First-principles data

| Crystal | Symmetry | Case | Functional | Remark | Initial-state C 1s binding-energy shift from the perfect crystal (one atom 3.8 Å from the defect's centre, the lower in value of 2 sorts there) [eV] | Initial-state C 1s binding-energy shift from the perfect crystal (one atom 3.8 Å from the defect's centre, the higher in value of 2 sorts there) [eV] | Initial-state Si 2p binding-energy shift from the perfect crystal (one atom 4.1 Å from the defect's centre) [eV] |
|---|---|---|---|---|---|---|---|
| 4H-SiC | P63mc | As_{Si}–N_{i} pair, 4H host, defect of charge 0 at the Si site having 4 C atoms between 1.89 and 1.90 Å away | r2SCAN meta-GGA | such values missed their lab check | -0.22 | -0.02 | -0.03 |